Computed values

Crystal, Space group, System, Functional, Remark, Result, experiment
Mo₇Ti, P2/m, under +3.6% shear between [100] and [010], DFT (PBE), -, density of states within about 0.2 eV of the Fermi level 0.560 states/eV per atom; energy relative to the unstrained cell 7.917 meV/atom; shear stress 4.373 GPa, -
NbO₄V, Cmmm, (100) in-plane biaxial strain of -2%, DFT (PBE), -, "density of states within about 0.2 eV of the Fermi level 0.518 states/eV per atom; spin polarisation near the Fermi level 82.09 %; largest spin moment on one atom 1.501 μB; energy relative to the unstrained cell 14.69 meV/atom; mean in-plane stress, positive in tension -10.68 GPa", -
CSi₇, P4̄3m, "-4.5% (001) biaxial strain, out-of-plane dimension fixed", MS2, -, "density of states within about 0.2 eV of the Fermi level 0.033 states/eV per atom; energy relative to the unstrained cell 68.86 meV/atom; mean in-plane stress, positive in tension -15.21 GPa", -
Al₅CuIrNi₃, P4mm, -, DFT (r2SCAN), -, density of states within about 0.2 eV of the Fermi level 0.300 states/eV per atom, -
Hf₂NbO₆, P3̄m1, "uniaxial ε_[0001] = -3.6%, ε⊥ = 0", DFT (PBE), "doubtful: the average over energy may be far from the value at the Fermi level itself, and can even change the other way", density of states within about 0.2 eV of the Fermi level 0.700 states/eV per atom, -
AlIrRh, P3m1, -, DFT (PBEsol), doubtful, density of states within about 0.2 eV of the Fermi level 0.857 states/eV per atom; mean Fermi velocity 3.393 10⁵ m/s, -
Ti2CoCu, P4/mmm, +2% uniaxial strain along [100], DFT (r2SCAN), -, "density of states within about 0.2 eV of the Fermi level 1.067 states/eV per atom; mean Fermi velocity 2.529 10⁵ m/s; energy relative to the unstrained cell 2.499 meV/atom; uniaxial stress, positive in tension 2.842 GPa", -
Mo₃W, P2/m, "+1.5% (001) biaxial strain, out-of-plane dimension fixed", DFT (PBEsol), -, "density of states within about 0.2 eV of the Fermi level 0.589 states/eV per atom; energy relative to the unstrained cell 13.39 meV/atom; mean in-plane stress, positive in tension 9.280 GPa", -
CuGaS₂, P4/mmm, uniaxial strain ∥ [001]: -0.8%, DFT (LDA), -, "density of states within about 0.2 eV of the Fermi level 0.350 states/eV per atom; mean Fermi velocity 7.340 10⁵ m/s; energy relative to the unstrained cell 0.632 meV/atom; uniaxial stress, positive in tension -1.713 GPa", -
PtPdNi2Si4, Pm, -, DFT (PBE), -, density of states within about 0.2 eV of the Fermi level 0.272 states/eV per atom, -
MnSb₂Zn, P4/nmm, -, AM05, not the ground state; doubtful, density of states within about 0.2 eV of the Fermi level 0.736 states/eV per atom, -
Li2PbSnS5, P3m1, -, rev-vdW-DF2, -, density of states within about 0.2 eV of the Fermi level 0.272 states/eV per atom, -
Heusler MnCo2Si, Fm-3m, -, DFT (PBE), -, "density of states within about 0.2 eV of the Fermi level 0.307 states/eV per atom; mean Fermi velocity 5.157 10⁵ m/s; spin polarisation near the Fermi level 99.80 %; largest spin moment on one atom 2.990 μB; Drude plasma energy (mean over directions) 4.578 eV; resistivity times mean free path, ρλ (mean over directions) 12.99 10⁻¹⁶ Ω m²", "ordered moment = 3.57 μB (Heusler, for Mn)"
Co₃Fe₄, R3, under an applied pressure of 5 GPa, DFT (PBE), -, density of states within about 0.2 eV of the Fermi level 1.032 states/eV per atom; spin polarisation near the Fermi level -50.86 %; largest spin moment on one atom 2.507 μB, -
Mo₃N₄Nb, P2/m, uniaxial strain ∥ [001]: -0.5%, DFT (PBEsol), -, "density of states within about 0.2 eV of the Fermi level 0.470 states/eV per atom; energy relative to the unstrained cell 0.574 meV/atom; uniaxial stress, positive in tension -3.646 GPa", -
CuHf₂, Fd3̄m, -, RPBE, -, density of states within about 0.2 eV of the Fermi level 0.906 states/eV per atom, -
CrMo₃N₄, P3̄m1, -, DFT (PBE), -, density of states within about 0.2 eV of the Fermi level 0.573 states/eV per atom, -
PtNi3Pb2Si2, Pm, -, DFT (r2SCAN), -, density of states within about 0.2 eV of the Fermi level 0.349 states/eV per atom, -
NiRuSi₄, R3̄m, -, SCAN, -, density of states within about 0.2 eV of the Fermi level 0.332 states/eV per atom, -
HgPb₂Sn₂Te₅, P4mm, under an applied pressure of 2 GPa, DFT (LDA), -, density of states within about 0.2 eV of the Fermi level 0.320 states/eV per atom, -
SrAl2PbO6, P4/mmm, at 3 GPa, DFT (PBEsol), -, density of states within about 0.2 eV of the Fermi level 0.533 states/eV per atom, -
NiSiTi, P6̄2m, -, DFT (r2SCAN), -, density of states within about 0.2 eV of the Fermi level 0.565 states/eV per atom, -
Al2Te3, -, sheet, DFT (PBEsol), -, density of states within about 0.2 eV of the Fermi level 0.259 states/eV per atom, -
RuPdSi4, R-3m, -, SCAN, -, density of states within about 0.2 eV of the Fermi level 0.335 states/eV per atom, -
CuLaPS, P4/nmm, -, DFT (r2SCAN), -, density of states within about 0.2 eV of the Fermi level 0.216 states/eV per atom, -
zeta′-Au₅Sn, -, -, PW91, -, density of states within about 0.2 eV of the Fermi level 0.290 states/eV per atom, -
GeAl2SiO6, P-6m2, at 3 GPa, revPBE, -, density of states within about 0.2 eV of the Fermi level 0.165 states/eV per atom, -
C₂GeRe₄SnY₂, Amm2, -, DFT (PBE), -, density of states within about 0.2 eV of the Fermi level 0.644 states/eV per atom, -
CuO, P42/mmc, -1.5% biaxial strain in the (001) plane, DFT (PBE), -, density of states within about 0.2 eV of the Fermi level 0.577 states/eV per atom; mean Fermi velocity 2.851 10⁵ m/s; energy relative to the unstrained cell 4.393 meV/atom, -
AlAuSc, F4̄3m, -, DFT (PBEsol), -, density of states within about 0.2 eV of the Fermi level 1.282 states/eV per atom; mean Fermi velocity 2.219 10⁵ m/s, -
TiNbO4, P-4m2, -, DFT (LDA), -, density of states within about 0.2 eV of the Fermi level 0.788 states/eV per atom; spin polarisation near the Fermi level 57.15 %; largest spin moment on one atom 0.411 μB, -
CoH₃Sn, Cmcm, uniaxial strain ∥ [001]: +3%, DFT (LDA), -, "density of states within about 0.2 eV of the Fermi level 0.337 states/eV per atom; energy relative to the unstrained cell 2.490 meV/atom; uniaxial stress, positive in tension 2.786 GPa", -